Task: estimate the HISS result for a dangling bond on a Ge atom back-bonded to three Ge atoms, with H added, near the interface between GeO2 and Ge(001) (1.5 Å from interface 2 on the Ge side) (remark: one site in one model; shallow levels aren't counted; a lower structure may be missing).
Answer: stable charge across the gap of Ge 0.00 e